1. amorphous HfO2 with 6.7 OH per nm², reaction Hf(NMe2)4 → HfC8H24N4(H)* (in which the surface's O-H bond parts, with what it took from the surface in brackets; Hf(NMe2)4 = tetrakis(dimethylamido)hafnium) at a full inhibitor layer of p-toluidine (bound by toluidine + OH* → C7H8N* + H2O; 4.2 per nm²), less one molecule per cell,, 1.19 nm² cell, gas at 10 Pa: transition-state theory on rev-vdW-DF2//r²SCAN+rVV10 (remark: not checked against measurements; one patch of a glass that a learned potential made; with estimated vibrations) Arrhenius activation energy of the reaction from the adsorbed state at 250 °C 0.63 eV, log10 k$_{fwd}$ (k$_{fwd}$ in s⁻¹, adsorbed reactant) at 250 °C 3.0, log10 of the reverse rate constant in s⁻¹ at 250 °C 9.7, log10 of the one-way (forward) rate per site in s⁻¹ at 250 °C, with no reverse reaction -6.1